Calculated properties

1. Pca2₁ ZrO₂ with 6.25% Cr on cation sites, compensated by vacancies on 1.56% of O sites, zero stress, one Zr₃₀Cr₂O₆₃ special quasirandom structure (SQS): HSE06 (remark: not checked against measurements) B_VRH 192 GPa, G_H 97 GPa
2. atomic H on the Si-terminated C54-TiSi2(111) surface, axes a < b < c, the most weakly bound atom of an adsorbed layer of 10.3 H atoms/nm² (7 per cell), with the others left on the surface, most stable site: rev-vdW-DF2 (remark: the clean surface is partly reconstructed; the layer reconstructs the surface, and other reconstructions may be lower) maximal host-lattice displacement u_max produced jointly by all H atoms in the cell 1.25 Å, host-lattice strain energy per cell due to all H atoms 1.39 eV
3. reaction Ni(iPr-dad)2* + O* → Ni(CH3CH(CH3)NCHCHNC(CH3)CH3)(iPr-dad)* + OH* on Ni(111), iPr-dad: 1,4-diisopropyl-1,4-diazabutadiene: RPBE//rev-vdW-DF2 (remark: this method puts whole depositions too far uphill) reaction energy with each species adsorbed separately -0.62 eV
4. a-HfO₂ (6.7 OH/nm²), reaction [CH3O3S]* + HfCp(NMe2)3 → NMe2* + [CH3O3S]Hf(C5H5)(NMe2)2* (HfCp(NMe2)3 = (cyclopentadienyl)tris(dimethylamido)hafnium) at a full inhibitor layer of methanesulfonic acid (bound by MeSO3H + OH* → CH3SO3* + H2O; 4.2 per nm²), at a gas pressure of 10 Pa, in a 1.19 nm² simulation cell: transition-state theory on rev-vdW-DF2//r2SCAN+rVV10 (remark: not checked against measurements; from a constrained structure, not a true saddle; one patch of a glass that a learned potential made; with estimated vibrations) Arrhenius activation energy of the surface reaction starting from the adsorbed state at 250 °C 2.01 eV, log10(k/s⁻¹) from the adsorbed state at 250 °C -11.3, base-10 logarithm of the per-site forward rate in s⁻¹ at 250 °C, assuming no reverse reaction -20.9
5. hafnium-doped wurtzite AlN (6.25% of the cation sites) with 2.08% compensating cation vacancies, zero stress, one Al₄₄Hf₃N₄₈ special quasirandom structure (SQS), single-domain: r2SCAN+rVV10 (remark: not checked against measurements) elastic stiffness C11 370 GPa, elastic stiffness C12 140 GPa, elastic stiffness C13 110 GPa, elastic stiffness C33 327 GPa, elastic stiffness C44 111 GPa
6. Ga₂O₃ (amorphous), O atom (bonded to 3 Ga; 2.91 Å from the defect) at interstitial H (charge -1; as H on metal; nearest metals Ga at 1.6 Å, Ga at 2.1 Å, Ga at 2.8 Å, Ga at 2.8 Å and Ga at 3.5 Å): r²SCAN (remark: such values missed their lab check; a learned potential made the glass; usually not the lowest form at this charge) C_Q(¹⁷O) 4.83 MHz, asymmetry parameter of the nuclear quadrupole interaction 0.77
7. t-HfO₂:Yb (P42/nmc) with 6.25% Yb on the cation sublattice and 1.56% charge-compensating V_O on the O sublattice, zero stress, one Hf₃₀Yb₂O₆₃ special quasirandom structure (SQS): HSE06 (remark: not checked against measurements; the tetragonal cell is distorted, and is tetragonal only on average) one third of the trace of the optical dielectric tensor 4.39
8. thermal ALD of Rh on Rh(111) from Rh(EtCp)(chd), then H2, doses: 10 Pa for 2 s then 100 Pa for 10 s, with 5 s purges, chd: 1,3-cyclohexadiene: a mean-field microkinetic model on rev-vdW-DF2 (worse than guessing on published processes) (remark: this model missed its lab check; the model has no sink for the precursor's carbon, so any that stays limits growth; self-limited growth) net Rh atom uptake per ALD cycle at 300 °C 2.0 atoms/nm², net Rh atom uptake per ALD cycle at 400 °C 1.6 atoms/nm²